DFT results

DFT (PBEsol) gives VWN2 (Imm2) a near-Fermi-level density of states (DOS, window half-width ≈ 0.2 eV) of 0.516 states/eV per atom and a ⟨vF⟩ of 3.940 10⁵ m/s.
DFT-LDA gives Co2P (Fm-3m) (in the unit cell of Ir2P) a near-Fermi-level density of states (DOS, window half-width ≈ 0.2 eV) of 0.925 states/eV per atom, a ⟨vF⟩ of 3.206 10⁵ m/s, a VRH shear modulus G of 57.39 GPa, a modulus of elasticity (Hill average) of 132.6 GPa, a C11 of 180.0 GPa and a C12 of 6.09 GPa.